DFT results

SevenNet-l3i5 (machine-learned potential) run on MnRu2PdCo2 (P4mm) (remark: not the ground state) finished: wavenumber of the lowest-lying optical phonon at the Brillouin zone centre (negative if imaginary) = 79.35 cm⁻¹
LAK run on hexagonal tungstic oxide (P6/mmm, #191), +2% biaxial strain in the (11-20) plane finished: CBM effective mass = 0.31 m0; vs lab value: unstrained WO3 (P21/c): electron mass 0.9 m_e (298 K, approximate value)
BEEF-vdW run on Sr2Ca2Sb2Te (I4/mmm, #139) finished: average volume per atom = 40.0 Å³/atom
DFT-PBEsol run on TiCuAl2 (P4/mmm, #123) (remark: without LO-TO splitting) finished: highest phonon wavenumber at q = 0 (without LO–TO splitting) = 297 cm⁻¹